Calculated properties

- Ru (space group No. 225), (111) face, 10.9 Å slab: r2SCAN+rVV10 density of states within about 0.2 eV of the Fermi energy 1.194 states/eV per atom
- RuCuAl₂ (space group No. 123), (110) face, 6.5 Å slab: GGA-PBE density of states within about 0.2 eV of the Fermi energy 0.435 states/eV per atom
- La₃Pb₇ (space group No. 65): GGA-PBE density of states within about 0.2 eV of the Fermi energy 0.507 states/eV per atom
- CoFe (space group No. 74), (010) face, 5.9 Å slab: GGA-PBE density of states within about 0.2 eV of the Fermi energy 0.794 states/eV per atom, spin polarization near the Fermi level -58.78 %, maximum atom-resolved spin moment 2.674 Bohr magnetons